First-principles data

SevenNet-0 (machine-learned potential) run on SrIn5Pd2 [Immm] finished: volume = 24.6 Å³ per atom
DFT-r2SCAN run on Al3In2P2Sb3 [R3m], at p = 0.5 GPa (remark: without LO-TO splitting) finished: ω_max(Γ) = 433 cm⁻¹
DFT-r2SCAN run on NbTiCN [P-6m2] finished: ΔHf = -0.95 eV atom⁻¹
DFT-HSE06 run on HgBaO2 [P63/mmc] finished: computed band gap Eg = 3.77 eV
DFT-r2SCAN run on InAgSe2 [P3m1] finished: computed band gap Eg = 0.00 eV [measured: InAgSe2 (chalcopyrite, I-42d): band gap = 1.24 eV]
DFT-HSE06 run on La2Ni2O3N [Fmmm] finished: computed band gap Eg = 0.00 eV
HSEsol+SOC run on GaZn2Sc3 [P-3m1] finished: volume = 18.2 Å³ per atom
DFT-PBEsol run on SiTe2 [I-42d] (remark: doubtful: two programs disagree under PBEsol) finished: lattice thermal conductivity (κxx + κyy + κzz)/3 at 300 K = 1.434 W m⁻¹ K⁻¹, basal-plane (⊥ c) lattice thermal conductivity at T = 300 K = 1.285 W m⁻¹ K⁻¹, c-axis lattice thermal conductivity at 300 K = 1.731 W m⁻¹ K⁻¹, Tr(κL)/3 at 300 K with zero isotopic mass variance = 1.463 W m⁻¹ K⁻¹
TM run on InIrZrMg [F-43m] finished: computed smallest direct gap = 1.371 eV
DFT-PBEsol run on ZrLu3 [Pm-3m], keeping the Sc3Zr lattice finished: electrical resistivity at 300 K = 39.6 μΩ·cm
DFT-HSE06 run on SnAg4Sb [P4/mmm], (110) biaxial strain, ε∥ = +1.5%, ε⊥ = 0 finished: computed band gap Eg = 0.00 eV
r2SCAN+SOC run on Ba2HfTiRh2As4 [C222] finished: average DOS within approximately ±0.2 eV of the Fermi level = 0.408 states/eV per atom